Computed values

Within HSE, a germanium-on-bismuth substitution (GeBi) in MoBi$_{6}$O$_{12}$ (R-3) (1-in-18 replacement) is found to have a lattice parameter a of 10.47 angstrom, a c of 9.463 angstrom, an average of the 7 shortest interatomic distances from the doping site of 2.447 angstrom and a change in average atomic volume of 0.737 %.
A 2D form of MoTe$_{2}$ (molybdenum(IV) telluride) (P-6m2) (1L nanosheet) was studied in HSE, where its m$_{e}$* equals 0.46 m₀.